First-principles data

A (001) film of Sc5Bi4Se (about 15 Å thick (on the ordered crystal's own axes)) was studied in hybrid DFT (HSE06), where its theoretical energy band gap equals 0.00 eV.
The (110) surface of MgTaIrZn (F-43m) (17.7 Å film) was studied in DFT (PBEsol), where its theoretical energy band gap equals 0.00 eV.
LaHCl2 (R3m) was studied in HISS+SOC, where its theoretical energy band gap equals 6.29 eV.
barium hexafluorostannate (BaSnF6) (R-3m) was studied in DFT (r2SCAN), where its theoretical energy band gap equals 5.99 eV.